Simulation summary

When Sr2OsO5 (C2/c) is calculated with DFT (r2SCAN), the magnetic moment is 0.00 μB/atom.
We ran DFT (r2SCAN) on NaFe4Al8 (I4/mmm) and found that its magnetic moment is 0.61 μB/atom.
When LuAgOSe (Pmmn) is calculated with r2SCAN+D4, the magnetic moment is 0.00 μB/atom.
We ran r2SCAN+U on V5F12 (C2/m) (remark: the magnetic order is undecided) and found that its magnetic moment is 0.41 μB/atom.
When NaSbTe2 (R-3m) is calculated with r2SCAN+rVV10, the magnetic moment is 0.00 μB/atom.
When Sr2PdO3 (Immm) is calculated with hybrid DFT (HSE06), the magnetic moment is 0.00 μB/atom.
We ran DFT (r2SCAN) on Ba2LaInSe5 (Cmc21) and found that its magnetic moment is 0.00 μB/atom.
We ran DFT (r2SCAN) on Sr13Cu2S5 (P3m1) and found that its magnetic moment is 0.00 μB/atom.
We ran r2SCAN+U on KCoO2 (I-4) and found that its magnetic moment is 0.00 μB/atom.
We ran DFT (r2SCAN) on Li3MnSb2 (Ibam) and found that its magnetic moment is 0.67 μB/atom.
We ran DFT (r2SCAN) on MgMn2Ni4Al (P4/mmm) and found that its magnetic moment is 1.27 μB/atom.
We ran r2SCAN+rVV10 on GaTaO4 (I41md) and found that its magnetic moment is 0.00 μB/atom.
We ran DFT (PBE) on BaYb2F8 (C2/m) and found that its magnetic moment is 0.18 μB/atom.
We ran hybrid DFT (HSE06) on LiAlSiS4 (I-4) and found that its magnetic moment is 0.00 μB/atom.
We ran DFT (r2SCAN) on Li2CO3 (P42mc) and found that its magnetic moment is 0.00 μB/atom.
When Ta4HgSe2 (I4/mmm) is calculated with r2SCAN+rVV10, the magnetic moment is 0.00 μB/atom.